Computed values

r2SCAN+rVV10 predicts that the (101) surface plane of AgAlTeSe in I2₁2₁2₁ (top layer Te, then Al, from the bulk band edges) has an electron affinity of 4.18 eV.
r²SCAN predicts that the (0001) surface plane of Ag₆ZrF₁₂ in R3̄ (top layer 3 F, then 3 F and 3 Ag) has a tensile surface stress averaged over directions of 0.7 N/m.
r²SCAN predicts that the neutral point defect Vac_Bi in BiScO₃ in Pnma (8d site (0.13, 0.0, 0.32), Bi-rich conditions) has a defect formation energy of 5.99 eV.
r2SCAN with HSE06 band edges predicts that N on O's site in MgPdPt2O6 in Cmmm (site 8p at 0.21 0.37 0, in equilibrium with the phases into which the crystal would decompose) has a formation energy with Fermi level in mid gap of 2.58 eV.
HSE06 predicts that the (001) surface plane of Ba₂CrO₄ in P2₁/c (top layer Ba, then O, pattern: 1 of 2 that end so, from the bulk band edges) has an electron affinity of 0.02 eV.
HSE06 predicts that the point defect N_O in La₂MgNiO₆ in R3̄ has a transition level above valence band (+2/+1) of 1.27 eV, a transition level below conduction band (+2/+1) of 1.40 eV, a transition level above valence band (+1/0) of 1.61 eV, a transition level below conduction band (+1/0) of 1.07 eV, a transition level above valence band (0/-1) of 1.92 eV and a transition level below conduction band (0/-1) of 0.76 eV.
r2SCAN+rVV10 gives ZrSnSe₃S in Pmn2₁ a calculated band gap with spin-orbit coupling of 0.00 eV.
r2SCAN+rVV10 with HSE06 band edges predicts that Y₂TeSe₂ in Immm has a p type limit above valence band of 0.68 eV and a n type limit below conduction band of -0.57 eV.